Simulation summary

We ran B2GP-PLYP-D3(BJ)//ωB97X-D3(BJ) on the gas-phase ion-pair dissociation e⁻ + PtOCl2 → PtCl2⁺ + O⁻ + e⁻ (remark: not checked against measurements; a ground state's spin is unsure) and found that its 0 K thermochemical threshold energy is 11.62 eV.
We ran r2SCAN-D4//ωB97X-D3(BJ) on the gas-phase ion-pair formation e⁻ + dmp → (CH3)2NCH2CHCH2⁺ + H⁻ + e⁻ (parent molecule: 3-dimethylaminopropyl radical) (remark: not checked against measurements) and found that its 0 K thermochemical threshold energy is 8.30 eV.
We ran ωB97M-V//ωB97X-D3(BJ) on gas-phase ion-pair production with cation rearrangement (e⁻ + C3F6 → CF3CFCF⁺ + F⁻ + e⁻) (parent molecule: hexafluoropropene) (remark: not checked against measurements) and found that its 0 K thermochemical threshold energy is 9.45 eV.
We ran r2SCAN-D4//ωB97X-D3(BJ) on the gas-phase ion-pair formation e⁻ + Mg(NEt2)(OH) → Mg(OH)⁻ + NEt2⁺ (rearranged) + e⁻ (remark: not checked against measurements) and found that its 0 K thermochemical threshold energy is 6.98 eV.